DFT results

The band of the O-H stretch of weakly hydrogen-bonded OH bonded to Si (3 modes per cell) at the reacting site before the step Mg-O-H* + HfCl4 → Mg-O-HfCl3* + HCl (earlier: MgCp2 binds at O-H and loses Cp as CpH, then H2O replaces the grafted group's Cp with OH, releasing CpH) on hydroxylated α-cristobalite SiO2(101) (single silanols, 4.9 OH/nm²) (A_cell = 1.6 nm²) was studied in r2SCAN+rVV10 (remark: such values missed their lab check in r2SCAN+rVV10; other bonds also changed, which the equation doesn't show; rough for a hydrogen-bonded group), where its anharmonic wavenumber (Morse estimate) equals 3456 cm-1.